Crystal; Symmetry; Case; Method; Formation enthalpy [eV]
La2 Mg1 Ni3 Sb4; P-4m2; neutral lanthanum monovacancy, relative to the pure elements, supercell of 30 atoms; DFT (PBEsol); 3.45